Formula  Symmetry  System  Theory  Result
GdNi2  Fd-3m  neutral O interstitial, 24-atom cell  DFT-PBEsol  electronic DOS in a window of about ±0.4 eV centered on the Fermi energy 0.652 states/eV per atom; spin polarization near the Fermi level -1.24 %; largest single-site spin moment (m_max) 6.969 μ_B
ZrPd2Cu intermetallic  Pmmn, #59  Zr-site Ta, 1 in 8  HISS  electronic DOS in a window of about ±0.4 eV centered on the Fermi energy 0.311 states/eV per atom
Sc2IrCo3  R-3m  neutral Sc-on-Ir antisite, 24-atom cell  DFT-r2SCAN  electronic DOS in a window of about ±0.4 eV centered on the Fermi energy 1.144 states/eV per atom
Fe6MnCo2 intermetallic  R-3, #148  -  DFT-PBEsol  electronic DOS in a window of about ±0.4 eV centered on the Fermi energy 1.000 states/eV per atom; spin polarization near the Fermi level 16.89 %; GH 104.2 GPa; polycrystalline Young's modulus (Hill) 268.8 GPa; maximum zone-centre vibrational frequency of the computational cell 307.9 cm-1; largest single-site spin moment (m_max) 2.337 μ_B
ZrTaW14 intermetallic  Cmmm, #65  -  DFT-r2SCAN  electronic DOS in a window of about ±0.4 eV centered on the Fermi energy 0.382 states/eV per atom
Ag3Cu2Al3 intermetallic  P3m1, #156  neutral Al on the Cu site (next to 3 Al and 9 Cu), 32-atom cell  DFT-r2SCAN  electronic DOS in a window of about ±0.4 eV centered on the Fermi energy 0.303 states/eV per atom
lautite (CuAsS)  Pnma  -  DFT-r2SCAN  electronic DOS in a window of about ±0.4 eV centered on the Fermi energy 0.075 states/eV per atom
MgSc5Cu4Ni2 intermetallic  Cm, #8  -  HSEsol  electronic DOS in a window of about ±0.4 eV centered on the Fermi energy 0.523 states/eV per atom
Ni2CuAl3 intermetallic  P4/mmm, #123  Cu-site Mn, 1 in 4  BLYP  electronic DOS in a window of about ±0.4 eV centered on the Fermi energy 0.404 states/eV per atom; spin polarization near the Fermi level -3.39 %; largest single-site spin moment (m_max) 1.590 μ_B
Ta4V3Rh  P4/mmm  Mo substituting for V (site 3 of 3), 1 in 12  DFT-r2SCAN  electronic DOS in a window of about ±0.4 eV centered on the Fermi energy 1.019 states/eV per atom
Zr4ZnC2Bi  P-6m2, #187  neutral vacant C site, 32-atom cell  DFT-PBEsol  electronic DOS in a window of about ±0.4 eV centered on the Fermi energy 0.592 states/eV per atom
CrAg7 intermetallic  Fm-3m, #225  -  DFT-r2SCAN  electronic DOS in a window of about ±0.4 eV centered on the Fermi energy 0.287 states/eV per atom; spin polarization near the Fermi level -9.22 %; largest single-site spin moment (m_max) 4.179 μ_B